First-principles data

formula, symmetry, system, functional, remark, result
4H-silicon carbide, -, "complex of a P-for-C substitution and an O-for-C substitution (P(C)–O(C)), 4H polytype, charge +1, C1 symmetry", DFT (r2SCAN), -, average distance between the defect O atom and 2 neighboring Si atoms 1.681 angstrom; total spin magnetic moment 0 μ_B
"fluorinated β-Ga2O3(010), with 2.9 terminal F and 8.7 bridging F per nm²", -, "etch step *GaF2 + HF(g) → *GaF2-F + H (on 1 F) (HF splitting its H-F bond), at a site with one Ga that starts bonded to F at 1.75, F at 1.99, O at 1.87, O at 1.87 and O at 2.05 Å, 1.37 nm² cell", r2SCAN+rVV10, "the path only exchanges a proton, and ends with the molecule whole; the surface is metastable, as it has a lower form", "Δμ_⊥ per cell (initial surface → adsorbed products, outward positive) 0.23 e Å"
Al2Y, #227, "randomly distributed Al vacancies, 5.9 per 100 lattice sites, or 9% of the Al sites, atoms at rest, averaged over directions", r2SCAN + Kubo-Greenwood on PBEsol geometries, not checked against measurements, residual electrical resistivity 108 uOhm cm; concentration-normalised residual resistivity of the defects 18 μΩ cm per % of sites
reaction SnF(NH2)3(g) + e⁻ → Sn(NH2)3(g) + F⁻(g), -, -, r2SCAN-D4//ωB97X-D3(BJ), not checked against measurements, thermochemical threshold at 0 K 1.57 eV
low-density amorphous InGaZnO4 (4.75 g/cm³) with one O atom replaced by N, -, "at an O site originally bonded to Ga at 1.82 Å, In at 2.07 Å, In at 2.17 Å", DD-PBE0, "a learned potential made the glass; not checked against measurements, and a related check on crystals missed; one site in one model", "reaction energy for filling the oxygen vacancy with ½N2 (charge state 0 → -1, Fermi level at the CBM, negative if favorable) 0.29 eV; reaction energy for filling the oxygen vacancy with ½N2 (charge state +2 → -1, Fermi level at the CBM, negative if favorable) -3.03 eV"
fluorine–xenon neutral-atom pair in isolation, -, "lowest electronic state found, the interaction energy over the bare nuclei's repulsion", scalar-relativistic r2SCAN, not checked against measurements, screening function Φ(R = 0.2 Å) 0.251; screening function Φ(R = 0.25 Å) 0.193; screening function Φ(R = 0.3 Å) 0.153; screening function Φ(R = 0.35 Å) 0.125; screening function Φ(R = 0.4 Å) 0.102; screening function Φ(R = 0.45 Å) 0.0831
amorphous In-Ga-Zn-O (In:Ga:Zn = 1:3:2), -, "O atom (neighbours Ga at 1.87 Å (which has 3 O), Ga at 1.88 Å (5 O), Zn at 2.26 Å (5 O), Zn at 2.37 Å (5 O); 2.94 Å from the defect) at an O vacancy holding one H (charge 0; as H on metal; the missing O was bonded to 1 In and 2 Ga; nearest metals Ga at 1.6 Å, Ga at 1.9 Å, In at 2.5 Å, Zn at 3.3 Å and In at 3.5 Å)", DFT (r2SCAN), a learned potential made the glass; it may ionize in a larger cell; this form is never the stable one in HSE06, s-channel spin population in the atom's projector augmented-wave sphere 0.008 electrons; on-site p spin magnetisation within the PAW radius 0.037 electrons
HfO2 (polar orthorhombic Pca2₁) doped with Sm on 6.25% of the cation sublattice and charge-balanced by vacancies on 1.56% of O sites, -, "stress-free, one quasi-random Hf30Sm2O63 cell, uniform polarization reversal with the polar and spacer layers swapping roles", DFT (r2SCAN), not checked against measurements; another path to the same state is lower, ferroelectric switching barrier 64.8 meV per formula unit
Cl at the metal/ceramic-type coincidence boundary joining Cu(111) to the Si-terminated (111) face of 3C-SiC, -, "substituting on the most open Cu site, one solute atom per 0.72 nm², matched at 13:9 surface cells, rotated by 13.9°, SiC strained by -1.4% and -1.4%", DFT (r2SCAN), "not checked against measurements; an idealized interface, with no sites tried inside the SiC", "ΔE_seg (bulk Cu substitutional reference, negative = exothermic segregation) -0.12 eV"
Cl-terminated Si(001)-2×1 (except at the reaction site), -, "reaction AlCl3(g) → AlCl2* + Cl* (dissociative adsorption) at the two atoms of one dimer (bare Si and bare Si), 2.36 nm² cell", transition-state theory on rev-vdW-DF2//r2SCAN+rVV10, r2SCAN+rVV10 missed its lab check on barriers, log10(k_f/s⁻¹) at 400 °C starting from the adsorbed pre-reaction complex 11.9; log10(k_f/s⁻¹) at 600 °C starting from the adsorbed pre-reaction complex 12.0; log10(k_f/s⁻¹) at 800 °C starting from the adsorbed pre-reaction complex 12.1; log10(k_f/s⁻¹) at 1000 °C starting from the adsorbed pre-reaction complex 12.2
bare (110) face of tungsten, -, "reaction TaCl5 → TaCl4* + Cl* at a full inhibitor layer of aniline (bound by aniline → C6H6N* + ½ H2; 2.0 per nm²), less one molecule per cell,, 1.48 nm² cell", optB88-vdW//r2SCAN+rVV10, "not checked against measurements; the inhibitors move aside, over an unknown barrier", "TS energy relative to separated reactants -4.29 eV; transition-state energy relative to the adsorbed state 0.04 eV; reaction energy before product desorption, relative to the separated reactants -4.30 eV"
SiH2Cl2 adsorbed on the SiCl-precovered Si-terminated CoSi2(111) surface (5.4 SiCl/nm²), -, 1.12 nm² cell, rev-vdW-DF2, -, net atoms-in-molecules (AIM) charge of the adsorbate -0.04 e; change in surface work function after adsorption 0.04 eV; ω_max of the adsorbate (harmonic) 2202 1/cm
the gas-phase ion-pair formation e⁻ + GaCl2(OH2) → GaCl2⁻ + H2O⁺ + e⁻, -, -, r2SCAN-D4//ωB97X-D3(BJ), not checked against measurements, thermochemical threshold at 0 K 10.05 eV
titanium aluminide, #123, "one P atom captured by the Ti monovacancy, P next to 7 Ti and 5 Al, one Al atom moved from its own site to a site of Ti", RPBE on rescaled r2SCAN geometries, "not checked against measurements; run without spin, though r2SCAN would give the crystal moments", "ZPE-uncorrected E_bind(P_i–vacancy) with attraction taken as positive 2.95 eV; energy released when the vacancy captures an interstitial P atom (positive if exothermic, with r²SCAN zero-point correction) 2.99 eV"
gaseous SnH3(SH), -, name: trihydrido(sulfanyl)tin, ωB97M-V//ωB97X-D3(BJ), -, weight of S-centered 3p orbitals in the vertical-ionization hole orbital 90 %; weight of H-centered 1s orbitals in the vertical-ionization hole orbital 8 %; RMS radius of the orbital vacated by vertical ionization 1.6 angstrom
aqueous [In(SO4)2(H2O)4]⁻, -, "octahedral, singlet, ligand bound by 2 sulfuryl O; ligand, in any protonation state: sulfate", ωB97M-V/SMD//B3LYP-D4 with no outer waters, -, Wiberg bond order from In to the ligand's sulfuryl O 0.42; Wiberg bond index for In–O(aqua) 0.31
gaseous InMe(NCO), -, name: (isocyanato)(methyl)indium, ωB97X-D3(BJ), -, indium–carbon distance (centre to ligand) 2.185 angstrom; d(In–N) 2.079 angstrom; C–In–N valence angle 111 deg
"H atom transfer from adsorbed HCHO to the Si-terminated NiSi2(111) surface, leaving HCO*", -, -, optB88-vdW//rev-vdW-DF2, the same calculation in rev-vdW-DF2 missed its lab check, "intrinsic activation energy of the surface step, from the adsorbed reactant 1.46 eV; transition-state energy referenced to the vapour-phase reactant -0.07 eV"
"(2×2)-O/Ru(0001) (0.25 ML, hcp hollow)", -, "surface O atom (bonded to 3 Ru, and to Ru of the adsorbate; 0.2 Å above the adsorbate-free surface's top heavy atom) beside the adsorbed product of the step RuCp2 → Ru(C5H5)* + C5H5*, coverage 0.99 per nm²", RPBE ΔSCF on r2SCAN+rVV10 geometries, "its lab check passed, but had no case like this; the product may have lower forms", binding energy E_b of the oxygen 1s level with respect to the Fermi energy after calibration to one experimental line 530.99 eV
"initially bare Si0.5Ge0.5(100), with buckled dimers (p(2×2)), after adsorbing 6.5 Br per nm²", -, "removal of one surface atom as SiBr(g), 1.23 nm² cell", RPBE//r2SCAN+rVV10, not checked against measurements; an upper bound; one random arrangement of the alloy, "minimum removal energy over the sites sampled, any ligands coming from the surface 4.00 eV"
the reaction CH3OH* → CH3* + OH* on Ni-terminated δ-Ni2Si(100) (axes b < a < c), -, -, optB88-vdW//rev-vdW-DF2, the same calculation in rev-vdW-DF2 missed its lab check, "intrinsic activation energy of the surface step, from the adsorbed reactant 1.42 eV; transition-state energy referenced to the vapour-phase reactant 0.56 eV"
AbA CaC AcA CaC AbA polytype of 5-layer WS2, -, "sites lettered from the bottom, anions in capitals", HSE06 on r2SCAN+rVV10 geometries, not checked against measurements, conduction band edge at a fraction 0.53 of the path from Γ to K with respect to the vacuum level above the slab -3.882 eV; contribution of layer 1 from the bottom to the conduction band minimum 6 %; contribution of layer 2 from the bottom to the conduction band minimum 25 %; contribution of layer 3 from the bottom to the conduction band minimum 38 %; contribution of layer 4 from the bottom to the conduction band minimum 25 %; contribution of layer 5 from the bottom to the conduction band minimum 6 %
rocksalt-structured GaN with 12.5% of its cation sites taken by Mg and 12.5% by Ti, -, "stress-free, one quasi-random Ga36Mg6Ti6N48 cell", DFT-LDA, not checked against measurements, cell length a 4.199 angstrom
wurtzite aluminum nitride, -, "C interstitial (C(i)), charge +2, C3v symmetry, local vibrational mode: the only one, mainly a stretch of N-C", DFT (r2SCAN), -, harmonic wavenumber 2023 1/cm; harmonic vibrational wavenumber after ¹²C → ¹³C isotopic substitution of the defect's C 1979 1/cm; harmonic frequency ω with nitrogen-15 substituted for one nitrogen-14 atom at a distance of 1.19 Å from the defect's carbon 1994 1/cm
"m-HfO2(-111), clean surface", -, "ligand transfer O* + BF3 → O-BF2* + F*, which hands F to a top Hf atom (originally bonded to 6 O), 1.31 nm² cell", RPBE//r2SCAN+rVV10, not checked against measurements; a higher saddle may lie on the way; the saddle covers only a later part of the step, intrinsic barrier from the adsorbed state 0.30 eV; TS energy relative to separated reactants -0.92 eV
bare Mo(110), -, "reaction Et* → CH2=CH2* + H* (ligand's decomposition on a metal; following C2H6 → Et* + H), 1.12 nm² cell", r2SCAN+rVV10, -, ΔZPE‡ -0.13 eV; ΔE_ZPE of the reaction -0.11 eV
cobalt, #194, "free-standing (10-10) nanofilm (thickness 0.64 nm), 6 atomic layers, both faces Co-terminated and cut 0.71 Å above the next layer, 300 K, current along [1-210]", r2SCAN on rescaled PBEsol geometries, not checked against measurements, G_ball/W (ΔE_F = -0.2 eV) 10.7 G₀/nm; G_ball/W (ΔE_F = -0.1 eV) 10.2 G₀/nm; G_ball/W (ΔE_F = +0.1 eV) 10.1 G₀/nm; G_ball/W (ΔE_F = +0.2 eV) 11.2 G₀/nm
Si4O5N2/Si(001) stack, -, Si atom (bonded to 2 O at 1.63 to 1.65 Å and 2 Si at 2.39 to 2.50 Å; 2.7 Å from the defect's centre; 0.5 Å into the Si from the interface) at interstitial H (charge -1; 0.7 Å into the Si from the interface) in a stack, hybrid DFT (HSE06), one small model of the interface, ground-state IAO charge of Si 1.05 e
homogeneous gas reaction in which TiCl4 and Al(CH3)3 swap ligands to yield Ti(CH3)Cl3 and Al(CH3)2Cl, -, -, ωB97M-V//ωB97X-D3(BJ), not checked against measurements, ΔH_r(T = 298 K) -26.0 kJ mol⁻¹; Gibbs free energy of reaction at 100 °C and 1 bar -33.2 kJ mol⁻¹; Gibbs free energy of reaction at 200 °C and 1 bar -35.5 kJ mol⁻¹; Gibbs free energy of reaction at 300 °C and 1 bar -38.0 kJ mol⁻¹; Gibbs free energy of reaction at 400 °C and 1 bar -40.6 kJ mol⁻¹
ruthenium aluminide, #221, "Ag diffusion by exchange with a vacancy, on Al's site, paired with a vacancy of Al", RPBE on r2SCAN geometries, "not checked against measurements; a structure wasn't relaxed in its final electronic state; a lower, disordered structure isn't counted; an upper bound; activation energies built on it missed their lab check", "activation energy for migration in three dimensions 3.14 eV; highest saddle-point energy for solute jumps, relative to the most stable solute–vacancy pair 0.73 eV"
wurtzite GaN with Sc on 16.7% of the cation sites, -, "(0001) film at -3% biaxial strain, one quasi-random Ga40Sc8N48 cell", HSE06 on r2SCAN+rVV10 geometries, this method missed its lab check, calculated bandgap energy (counting any defect levels) 3.74 eV
CH3I/NbSi2(10-12) (Si-terminated), -, -, rev-vdW-DF2, -, nearest-neighbour I_ads–Nb_surf distance 2.95 angstrom; d_C–H of the adsorbed species 1.09 angstrom; d_C–I of the adsorbed species 2.19 angstrom